DFT results

We ran DFT-PBE on NaSr4Fe10As10 (space group I4/m) and found that its maximum local spin moment is 0.900 Bohr magnetons.

We ran DFT-HSE06 on NaV2S4 (space group No. 10) (same cell size and shape as NaCr2S4) and found that its maximum local spin moment is 1.510 Bohr magnetons.

We ran DFT-r2SCAN on K4Ni2VO6 (space group No. 12) and found that its maximum local spin moment is 0.820 Bohr magnetons.

We ran DFT-r2SCAN on Pb2FeB2O6 (space group No. 14) and found that its maximum local spin moment is 3.660 Bohr magnetons.

We ran B3LYP on Li12Mn4SO11 (space group No. 38) (remark: not the ground state) and found that its maximum local spin moment is 3.644 Bohr magnetons.

When Cr2Si2O7 (space group No. 12) is calculated with DFT-r2SCAN, the maximum local spin moment is 2.880 Bohr magnetons.

When Ca3Mn2O7 (space group Cmc21) (-1.5% uniaxial strain along [001]) is calculated with DFT-PBEsol, the maximum local spin moment is 2.623 Bohr magnetons, the strain energy E_s is 1.395 meV/atom and the axial stress under uniaxial loading (tensile positive) is -2.516 GPa.

We ran PBE+U on Eu10Ru6Zn3Al (space group No. 146) and found that its maximum local spin moment is 6.790 Bohr magnetons.

We ran PBE+U on Zn2V3CoO8 (space group No. 36) and found that its maximum local spin moment is 2.740 Bohr magnetons.

When TaVSe5 (space group No. 107) (at 1 GPa) is calculated with DFT-PBE (remark: doubtful), the maximum local spin moment is 0.437 Bohr magnetons.

We ran DFT-r2SCAN on BaSrNiWO6 (space group No. 216) (+1.6% [001] uniaxial strain, lateral dimensions fixed) and found that its maximum local spin moment is 1.700 Bohr magnetons, its strain energy E_s is 2.065 meV/atom and its axial stress under uniaxial loading (tensile positive) is 3.531 GPa.

When a two-dimensional structure of Ge2MoCrTe6 (uniaxial strain of +2% in the sheet plane, transverse to the shortest primitive vector, no Poisson relaxation) is calculated with DFT-HSE06, the maximum local spin moment is 3.393 Bohr magnetons.

We ran DFT-PBE on MnNi3 (space group No. 123) and found that its maximum local spin moment is 2.912 Bohr magnetons. In the lab, MnNi3 (Pm-3m) shows an ordered moment of 3.18 μB (powder, for Mn, ordered, W = 0.905, neutron diffraction).

When Cu5MnF8 (space group No. 166) is calculated with PBE+U, the maximum local spin moment is 4.670 Bohr magnetons.

We ran PBE+U on cobalt carbonate (space group No. 167) and found that its maximum local spin moment is 2.740 Bohr magnetons.

When Ba3MnO4F (space group No. 15) is calculated with PBE+U, the maximum local spin moment is 3.730 Bohr magnetons.